rhombohedral LiNbO₃ [R3c] / DFT-PBEsol / calculated density 4.673 g/cm3 / average nearest-neighbor distance 1.917 Å / a-axis lattice constant 5.133 Å / c-axis length 13.81 Å / shortest interatomic distance involving Nb 1.884 Å [experiment: density = 4.64 g/cm³ (trigonal, X-ray density), a = 5.15, c = 13.863 Å (ferroelectric, single crystal, hexagonal axes)]